Computed values

Y3Au in Cmcm by r²SCAN => ⟨V_Bader⟩(Y) 25.2 Å^3, ⟨V_Bader⟩(Au) 40.0 Å^3
SrLaPd2Sb2 (strontium lanthanum palladium antimonide) in P-3m1 by r²SCAN+rVV10 => ⟨V_Bader⟩(Sr) 19.7 Å^3, ⟨V_Bader⟩(La) 22.6 Å^3, ⟨V_Bader⟩(Pd) 25.2 Å^3, ⟨V_Bader⟩(Sb) 31.9 Å^3